Simulation summary

- OH-terminated amorphous SiO2 (4.1 OH nm⁻²), reaction O-H* + O-In(OH)2* → (O)2In(OH)* + H2O (condensation; following O-H* + InMe3 → O-InMe2* + CH4 and then O-InMe2* + H2O → O-InMe(OH)* + CH4 and then O-InMe(OH)* + H2O → O-In(OH)2* + CH4; the grafted In is bonded to one O and one OH of the surface), 1.45 nm² cell: r²SCAN+rVV10 (remark: one patch of a glass that a learned potential made; charges from the smooth valence density) Bader charge on the reacting In atom in the transition state 1.90 e
- interstitial H in non-crystalline Sn-Zn oxide of metal ratio Sn:Zn = 1:2, mean over sites: HSE06 (relaxed in HSE06) + transition-state theory with r²SCAN prefactors (remark: a learned potential made the glass; not checked against measurements; leaves out hops that are too fast for the theory, which lowers the mean) log10 k_hop(100 °C) in s⁻¹, minimum-Ea H⁺ transfer to a neighbouring O, defect charge +1 5.6, log10 k_hop(250 °C) in s⁻¹, minimum-Ea H⁺ transfer to a neighbouring O, defect charge +1 7.8, log10 k_hop(400 °C) in s⁻¹, minimum-Ea H⁺ transfer to a neighbouring O, defect charge +1 8.9
- gas-phase protolysis of bis(ethylene)(cyclopentadienyl)rhodium(I) with CH3SH to Rh(C2H4)2(CH3S) + CpH: transition-state theory with Eckart tunneling on ωB97M-V//ωB97X-D3(BJ) (remark: this method missed its lab check on rates; part of the path wasn't followed, so the barrier may be higher) log10 P_rxn (per collision, T = 100 °C, high-pressure limit) -21.3, log10 P_rxn (per collision, T = 200 °C, high-pressure limit) -18.0, log10 P_rxn (per collision, T = 300 °C, high-pressure limit) -15.7, log10 P_rxn (per collision, T = 400 °C, high-pressure limit) -14.2
- In-Ga-O in the amorphous phase (In:Ga at. ratio 1:1), In atom (with a share of the trapped electrons; neighbours O at 2.08, 2.11 and 2.27 Å; nearest metal Ga at 2.65 Å; 1.47 Å from the defect) at an O vacancy with one H 3.3 Å away (charge -1; as H on metal; the missing O was bonded to 1 In and 2 Ga; the metals nearest to the vacant site are In at 1.5 Å, Ga at 1.7 Å, Ga at 2.7 Å, Ga at 3.5 Å and In at 3.7 Å): r²SCAN ΔSCF (remark: not checked against measurements; a learned potential made the glass; metals trap two of the electrons, and in HSE06 such forms are almost never as stable as charge +1; without the cell's charged background, about 0.2 eV higher per unit of positive charge) In 3d core-level binding energy shift relative to the In average in the defect-free film -0.30 eV
- In-Zn-O in the amorphous phase (In:Zn at. ratio 5:1), Zn atom (bonded to 4 O; 3.56 Å from the defect) at interstitial H (charge -1; as H on metal; nearest metals In at 1.9 Å, In at 1.9 Å, In at 2.3 Å, In at 3.0 Å and Zn at 3.6 Å): r2SCAN (remark: such values missed their lab check; a learned potential made the glass; usually not the lowest form at this charge) ⁶⁷Zn quadrupole coupling C_Q (eQV_zz/h) 24.1 MHz, asymmetry parameter η of the electric field gradient tensor 0.80
- cubic InP [F-43m], S_P-V_In pair, charge 0, spin 1, about Cs symmetry, nucleus: P with 4 In at 2.56 Å, 4.05 Å from the atom with the most spin, mean of 2 alike: PBEsol on HSE06 geometries (remark: the ground state is unsure; the isotropic part lacks core polarization; in a test radical the isotropic part was over 25% off the all-electron value) ³¹P isotropic hyperfine interaction a_iso 13.7 MHz, ³¹P anisotropic hyperfine coupling constant b (A∥ = a + 2b) 9.32 MHz
- rhodium adatom on platinum (100): transition-state theory on PBEsol with r²SCAN+rVV10's prefactor (remark: the same calculation in r2SCAN+rVV10 missed its lab check on barriers; functionals disagree on its spin) rate constant k_hop(25 °C) per path, easiest direction 4.9e-09 s⁻¹, rate constant k_hop(100 °C) per path, easiest direction 7.5e-05 s⁻¹, rate constant k_hop(250 °C) per path, easiest direction 4.4 s⁻¹, rate constant k_hop(400 °C) per path, easiest direction 1900 s⁻¹
- AlCl3 adsorbed on Al/Ir-terminated IrAl(110) precovered with 2.9 CH2CHCH2 per nm², 1.02 nm² cell: rev-vdW-DF2 net charge of the adsorbed species by Bader analysis -0.07 e, change in surface work function after adsorption 1.08 eV, upper end of the adsorbate's harmonic vibrational spectrum 447 1/cm
- orthorhombic Sb2Se3 [Pnma], interstitial W: r²SCAN+rVV10 (remark: this charge state isn't settled) Bader charge on W for defect charge state q = -4 0.63 e
- 4H-SiC [P63mc], P on Si's site next to vanadium (V, which isn't a vacancy) on Si's site, 4H polytype, charge 0, spin 1, on the quasi-cubic site of Si and the quasi-cubic site of Si, about C1 symmetry, nucleus: Si with 4 C at 1.85 to 1.90 Å, 3.09 Å from the atom with the most spin: PBEsol on HSE06 geometries (remark: the isotropic part lacks core polarization) isotropic ²⁹Si hyperfine parameter A_iso -21.6 MHz, ²⁹Si anisotropic hyperfine parameter b (with A∥ = a + 2b) -1.18 MHz
- the aqueous cleavage of the Si-N bond of Si(OH)2F-NHSiH3 (a cluster model of silicon nitride) by H3PO4 with H3O⁺, 3 further explicit waters, etchant at 1 mol/L, its parts already together, associative path: ωB97M-V/SMD//B3LYP-D4 (remark: this method missed its lab check; ωB97M-V's Si-N barriers are far below those from measured etch rates) maximum Gibbs energy rise from the reactants or any minimum to a later transition state at 25 °C 28.2 kJ/mol, decadic logarithm of the Eyring–Polanyi rate per bond in s⁻¹ at 25 °C with the pre-formed etchant complex at 1 mol dm⁻³ 7.8
- hcp Co [P6_3/mmc], vacancy-mediated Ga diffusion on the Co sublattice, path: the lowest for long-range travel: RPBE migration energy 0.95 eV